Computed values

Formula, Space group, System, Functional, Result, measured
cotunnite hafnium(IV) oxide, -, "+3% (001) biaxial strain, out-of-plane dimension fixed", mTASK, calculated lowest direct bandgap 4.874 eV, unstrained HfO2 (phase not stated): smallest direct gap = 5.9 eV
Zn₂SnSiO₆, R3, -, GGA-PBEsol, heat of formation -1.87 eV per atom, -